Formula, Case, Method, Remark, Thermodynamic transition level ε(+2/+1) relative to the valence band maximum of amorphous ZrO2 [eV]
oxygen vacancy near the a-ZrO2/a-Al2O3 interface, 0.6 angstroms inside the ZrO2 (amorphous) from interface 1, DFT (r2SCAN), one site in one model; the glass itself may hold the carrier; a lower structure may be missing; the same calculation in HSE06 missed its lab check, 3.22